monoclinic Ge₃S₈Sn (C2, No. 5) was studied in HSE06 (remark: doubtful: it includes the strain energy of another functional's geometry), where its ΔH_mix relative to GeS₂ (I4̄2d) and SnS₂ (I4̄2d) equals -0.675 meV/atom. monoclinic GeS₈Sn₃ (C2, No. 5) was studied in HSE06 (remark: doubtful: it includes the strain energy of another functional's geometry), where its ΔH_mix relative to GeS₂ (I4̄2d) and SnS₂ (I4̄2d) equals -1.495 meV/atom.